AgAsNF in R3m, on the lattice of NaAsNF by PBE+D3(BJ) => static k value 26.9
La2MnFeO6 in R-3 by PBEsol (remark: not the ground state) => volume 11.6 Å3/atom
hexagonal YAlO3 by r2SCAN => formation energy from the elements -3.59 eV/atom [measured: YAlO3 (perovskite, Pnma): formation enthalpy = -1813.4 kJ/mol (298 K)]
HfZrNiSi2 in I-4m2 by SevenNet-l3i5 (machine-learned potential) (remark: without LO-TO splitting) => ω_max(Γ) 494 1/cm